Computed values

compound & space group & case & method & remark & ⁹¹Zr quadrupole coupling constant CQ [MHz] \\
\hline
monoclinic zirconia & P21/c, #14 & Si_Zr-Cl_O complex, charge 0, spin 1/2, on the O site with 3 Zr at a mean 2.09 Å, about C1 symmetry, nucleus: Zr with 7 O at 2.05 to 2.31 Å, 3.3 Å from the atom with the most spin & PBEsol on HSE06 geometries & not checked against measurements; this charge is never the stable one & -21.7 \\